Calculated properties

With PBE0-D3(BJ)/SMD//B3LYP-D4, we obtain for the reaction of HF(aq) with the low-k SiOCH model cluster Si(CH3)3-OH that cleaves the Si–O bond (3 more waters included explicitly, 1 mol dm⁻³ etchant, proceeds directly with no adduct) (remark: this method missed its lab check; the change with temperature is unreliable) a log10(k_Eyring/s⁻¹) per bond at 80 °C with 1 mol/L etchant of -3.2. With ωB97M-V/C-PCM//B3LYP-D4, we obtain for the aqueous cleavage of the Si-N bond of SiCl(OH)2-NHSiH3 (a cluster model of nitride with leftover Cl) by F⁻ (1 M etchant, 3 more waters treated explicitly, associative channel) (remark: this method missed its lab check; the change with temperature is unreliable; a lower path may exist; ωB97M-V's Si-N barriers are far below those from measured etch rates) a log10(k_Eyring/s⁻¹) per bond at 80 °C with 1 mol/L etchant of -1.0. With DLPNO-CCSD(T)/CBS//B3LYP-D4 plus ωB97M-V/SMD solvation, we obtain for the aqueous reaction Si(OH)3-NH2 + NH2O⁻ (Si–N scission, SiN_x cluster model) (1 M etchant, 3 more waters treated explicitly, associative channel) (remark: this method missed its lab check; the change with temperature is unreliable; ωB97M-V's Si-N barriers are far below those from measured etch rates) a log10(k_Eyring/s⁻¹) per bond at 80 °C with 1 mol/L etchant of 6.1. Calculations on HCl attack on a Ge(OH)3-OGeH3 cluster representing GeO2 with Ge–O bond rupture in aqueous medium (associative reaction path, 1 M etchant as a preformed complex, 3 added explicit waters) with PBE0-D3(BJ)/SMD//B3LYP-D4 (remark: this method missed its lab check; the change with temperature is unreliable) yield a log10 of the reaction rate per bond in 1/s from the Eyring equation at 80 °C with the preassociated etchant complex at 1 M of 6.8. With PBE0-D3(BJ)/SMD//B3LYP-D4, we obtain for Si–C bond hydrolysis of the low-k SiCOH model cluster SiF3-CH3 in liquid water (associative route in pure H₂O, 4 explicit waters in addition to the reactants) (remark: this method missed its lab check; the change with temperature is unreliable) a per-bond log10 TST rate (rate in s⁻¹) in water alone at T = 80 °C of -10.6 and a per-bond log10 TST rate (rate in s⁻¹) in water alone at T = 160 °C of -8.1. With ωB97M-V/C-PCM//B3LYP-D4, we obtain for the aqueous cleavage of the Si-N bond of Si(NHSiH3)2(NH2)-NH2 (a cluster model of silicon nitride) by HF (3 further explicit waters, etchant at 1 mol/L, associative path) (remark: this method missed its lab check; the change with temperature is unreliable; ωB97M-V's Si-N barriers are far below those from measured etch rates) a log10(k_Eyring/s⁻¹) per bond at 80 °C with 1 mol/L etchant of 7.5. With ωB97M-V/C-PCM//B3LYP-D4, we obtain for Si-H bond cleavage in Si(GeH3)F2-H (a cluster model of SiGe) by F⁻ in aqueous solution (1 M etchant, 3 more waters treated explicitly, associative channel) (remark: this method missed its lab check; the change with temperature is unreliable) a log10(k_Eyring/s⁻¹) per bond at 80 °C with 1 mol/L etchant of 0.7. Calculations on the breaking of the silicon-silicon bond in Si(OH)2F-SiH3 (a molecular model of silicon) by the F⁻ ion in water (1 M etchant, 3 more waters treated explicitly, associative channel) with r2SCAN-D4/SMD//B3LYP-D4 (remark: this method missed its lab check; the change with temperature is unreliable) yield a log10(k_Eyring/s⁻¹) per bond at 80 °C with 1 mol/L etchant of 4.2. Calculations on the aqueous cleavage of the Si-O bond of Si(C3H7)(OH)2-OSiH3 (a cluster model of a low-k film or a silane's monolayer) by OH⁻ (1 M etchant, 3 more waters treated explicitly, associative channel) with LC-ωPBE-D3(BJ)/SMD//B3LYP-D4 (remark: this method missed its lab check; the change with temperature is unreliable) yield a log10(k_Eyring/s⁻¹) per bond at 80 °C with 1 mol/L etchant of 2.5. Calculations on hydrolysis of the Sc–N bond in the ScN cluster model Sc(OH)2(H2O)-NHSc(OH)2(H2O) by H2O in aqueous solution (pure-water hydrolysis, 3 explicit water molecules added) with PBE0-D3(BJ)/SMD//B3LYP-D4 (remark: this method missed its lab check; the change with temperature is unreliable; the metal has fewer neighbors than in many solids, so may react far more easily than its film; the metal may hold too few waters; ωB97M-V's barriers on metals are below measured ones; forms with a further bridge, which can be much lower, were left out) yield a per-bond log10 TST rate (rate in s⁻¹) in water alone at T = 80 °C of 5.7 and a per-bond log10 TST rate (rate in s⁻¹) in water alone at T = 160 °C of 6.7. With ωB97M-V/C-PCM//B3LYP-D4, we obtain for the F⁻-assisted reaction Si(OSiH3)(OH)2-OSiH3 + H2O (aq, Si-O cleavage, SiO2 cluster model) (1 M etchant, 3 more waters treated explicitly, associative channel) (remark: this method missed its lab check; the change with temperature is unreliable) a log10(k_Eyring/s⁻¹) per bond at 80 °C with 1 mol/L etchant of 0.9. Calculations on the aqueous cleavage of the Si-O bond of Si(SiH3)3-OH (a cluster model of silicon) by HF2⁻ (1 M etchant, 3 more waters treated explicitly, associative channel) with PBE0-D3(BJ)/SMD//B3LYP-D4 (remark: this method missed its lab check; the change with temperature is unreliable) yield a log10(k_Eyring/s⁻¹) per bond at 80 °C with 1 mol/L etchant of 2.5. With PBE0-D3(BJ)/SMD//B3LYP-D4, we obtain for the aqueous cleavage of the Si-O bond of Si(C(CH3)3)(OH)2-OSiH3 (a cluster model of a low-k film or a silane's monolayer) by OH⁻ (1 M etchant, 3 more waters treated explicitly, associative channel) (remark: this method missed its lab check; the change with temperature is unreliable) a log10(k_Eyring/s⁻¹) per bond at 80 °C with 1 mol/L etchant of 0.6. Calculations on Si–N bond scission by aqueous HF/H3PO4 in the SiN_x model cluster Si(NH2)3-NHSiH3 (associative reaction path, 1 M etchant as a preformed complex, 3 added explicit waters) with PBE0-D3(BJ)/SMD//B3LYP-D4 (remark: this method missed its lab check; the change with temperature is unreliable; probably overstates the barrier, as another protonated group would leave first; ωB97M-V's Si-N barriers are far below those from measured etch rates) yield a log10 of the reaction rate per bond in 1/s from the Eyring equation at 80 °C with the preassociated etchant complex at 1 M of -1.0 and a log10 of the reaction rate per bond in 1/s from the Eyring equation at 160 °C with the preassociated etchant complex at 1 M of 1.7. Calculations on the aqueous cleavage of the Ta-N bond of TaO(OH)2-NHTaO(OH)2 (a cluster model of the oxidised surface of a nitride of Ta) by H2O2 (keeping its O-O bond) (3 further explicit waters, etchant at 1 mol/L, a path on which the metal first binds the new group) with r2SCAN-D4/SMD//B3LYP-D4 (remark: this method missed its lab check; the change with temperature is unreliable; rough, as its top isn't a saddle; the metal has fewer neighbors than in many solids, so may react far more easily than its film; the metal may hold too few waters; ωB97M-V's barriers on metals are below measured ones; forms with a further bridge, which can be much lower, were left out) yield a log10(k_Eyring/s⁻¹) per bond at 80 °C with 1 mol/L etchant of 9.0. Calculations on SiGe cluster model Si(GeH3)(SiH3)2-H undergoing Si-H oxidation by aqueous HO2⁻ (1 M etchant, +3 explicit H2O, multi-step oxidation) with PBE0-D3(BJ)/SMD//B3LYP-D4 (remark: this method missed its lab check; the change with temperature is unreliable) yield a log10(k_Eyring/s⁻¹) per bond at 80 °C with 1 mol/L etchant of -0.2. Calculations on Ge-Ge bond cleavage in Ge(GeH3)2(OH)-GeH3 (a cluster model of germanium) by HF2⁻ in aqueous solution (3 more waters included explicitly, 1 mol dm⁻³ etchant, proceeds directly with no adduct) with LC-ωPBE-D3(BJ)/SMD//B3LYP-D4 (remark: this method missed its lab check; the change with temperature is unreliable; ωB97M-V's barriers for Ge and SiGe are far above those from measured etch rates) yield a log10(k_Eyring/s⁻¹) per bond at 80 °C with 1 mol/L etchant of -10.5. With ωB97M-V/C-PCM//B3LYP-D4, we obtain for the aqueous cleavage of the Ge-Ge bond of Ge(GeH3)(OH)2-GeH3 (a cluster model of germanium) by water (helped by ethylenediamine) (1 M etchant, 3 more waters treated explicitly, associative channel) (remark: this method missed its lab check; the change with temperature is unreliable; ωB97M-V's barriers for Ge and SiGe are far above those from measured etch rates) a log10(k_Eyring/s⁻¹) per bond at 80 °C with 1 mol/L etchant of -1.2. Calculations on the reaction of H3PO4(aq) with the low-k SiOCH model cluster Si(CH3)2(OH)-OSi(OH)3 that cleaves the Si–O bond (3 more waters included explicitly, 1 mol dm⁻³ etchant, proceeds directly with no adduct) with ωB97M-V/C-PCM//B3LYP-D4 (remark: this method missed its lab check; the change with temperature is unreliable) yield a log10(k_Eyring/s⁻¹) per bond at 80 °C with 1 mol/L etchant of -3.0 and a log10(k_Eyring/s⁻¹) per bond at 160 °C with 1 mol/L etchant of -2.1. With PBE0-D3(BJ)/SMD//B3LYP-D4, we obtain for the aqueous cleavage of the Si-H bond of Si(AsH2)(SiH3)(OH)-H (a cluster model of silicon with arsenic) by water (associative route in pure H₂O, 3 explicit waters in addition to the reactants) (remark: this method missed its lab check; the change with temperature is unreliable) a per-bond log10 TST rate (rate in s⁻¹) in water alone at T = 80 °C of -1.8 and a per-bond log10 TST rate (rate in s⁻¹) in water alone at T = 160 °C of -0.9. With LC-ωPBE-D3(BJ)/SMD//B3LYP-D4, we obtain for the aqueous cleavage of the Si-C bond of Si(OH)3-C≡CH (a cluster model of a low-k film, as made or after a plasma) by acid hydrolysis with H3O⁺ (3 further explicit waters, etchant at 1 mol/L, associative path) (remark: this method missed its lab check; the change with temperature is unreliable; probably too high, as the hydronium must stay beside the bond) a log10(k_Eyring/s⁻¹) per bond at 80 °C with 1 mol/L etchant of -11.9 and a log10(k_Eyring/s⁻¹) per bond at 160 °C with 1 mol/L etchant of -9.3. With PBE0-D3(BJ)/SMD//B3LYP-D4, we obtain for Si-Si bond cleavage in Si(SiH3)F2-SiH3 (a cluster model of silicon) by HCl in aqueous solution (associative reaction path, 1 M etchant as a preformed complex, 3 added explicit waters) (remark: this method missed its lab check; the change with temperature is unreliable) a log10 of the reaction rate per bond in 1/s from the Eyring equation at 80 °C with the preassociated etchant complex at 1 M of -6.1. Calculations on the aqueous cleavage of the Si-O bond of Si(OH)-O at a bridgehead of the cage Si(OSiH2O)3SiH (a cluster model of SiO2) by HF (1 M etchant, 3 more waters treated explicitly, associative channel) with ωB97M-V/C-PCM//B3LYP-D4 (remark: this method missed its lab check; the change with temperature is unreliable) yield a log10(k_Eyring/s⁻¹) per bond at 80 °C with 1 mol/L etchant of 1.3. With PBE0-D3(BJ)/SMD//B3LYP-D4, we obtain for the aqueous oxidation of the Si-Si bond of Si(OH)3-SiH3 (a cluster model of silicon) by H2O2 (2 further explicit waters, etchant at 1 mol/L, multistep oxidation) (remark: this method missed its lab check; the change with temperature is unreliable) a log10(k_Eyring/s⁻¹) per bond at 80 °C with 1 mol/L etchant of -0.2.